DFT results

- vacuum-separated ZrO2 (001) slab containing 6 cation planes and constructed from the non-centrosymmetric orthorhombic structure (space group Pca2_1), polar axis c, in-plane lattice relaxed, with areas as cut, with 1 × (OH⁻ added on the positive face and H⁺ added on the negative face) per 27 Å² cell: HSE06 on r2SCAN+rVV10 geometries (remark: not checked against measurements) surface energy γ (mean of both faces, relative to the crystal and free H2O at 0 K) 1.13 J/m^2, energy with respect to the bulk monoclinic (P21/c) phase and isolated H2O at 0 K 376.9 meV per cation, parent-crystal ΔE vs. bulk monoclinic (P21/c) 62.7 meV per cation
- free-standing (010) slab of nonpolar orthorhombic (Pbcn) Hf0.5Zr0.5O2 with 6 cation layers, indexed with a = 4.9 Å, b = 5.7 Å, c = 5.2 Å, alternating Hf/Zr layers, no adsorbates: PBEsol on r2SCAN+rVV10 geometries (remark: not checked against measurements) surface energy γ (mean of both faces) 1.32 J/m^2, energy difference E − Em (m: bulk monoclinic P21/c phase) 501.1 meV per cation, parent-crystal ΔE vs. bulk monoclinic (P21/c) 146.2 meV per cation, magnitude of the vacuum potential step across the slab 0.30 eV
- free-standing (011) slab of monoclinic (P21/c) HfO2 with 8 cation layers, 3 HF adsorbed on each surface per 37 Å² cell: LDA on r2SCAN+rVV10 geometries (remark: not checked against measurements) surface energy γ (mean of both faces, relative to the crystal and free HF at 0 K) -1.05 J/m^2, energy with respect to the bulk monoclinic (P21/c) phase and isolated HF at 0 K -306.3 meV per cation, ΔE per adsorbed HF with respect to the clean film (negative when adsorption is favored) -2.238 eV